rock salt ZnO with S on 8.33% of the anion sites, no applied stress or strain, modeled with a Zn$_{48}$O$_{44}$S$_{4}$ cell | DFT (PBEsol) (remark: the same calculation in r2SCAN+rVV10 missed its lab check) | ΔE relative to wurtzite 283.5 meV per formula unit